Computed values

According to rev-vdW-DF2, Ir(CH₂CHCH₂)₂ on Ir(111) has a shortest bond from adsorbate Ir to surface Ir of 2.45 Å, a shortest bond from adsorbate C to surface Ir of 2.13 Å, a longest Ir-C bond length within the adsorbate of 2.17 Å and a longest C-C bond length within the adsorbate of 1.50 Å.